First-principles data

Q: What does MACE-MPA-0 (machine-learned potential) give for TiRuPt2Si5 (P3m1) ([0001] axis strained uniaxially by +0.75%)?
A: The strain-induced change in total energy is 0.406 meV/atom and the σ_uniaxial (tensile > 0) is 1.079 GPa.

Task: estimate the TASK result for PbZn4Se5 (I-4m2).
Answer: electron band mass 0.65 mₑ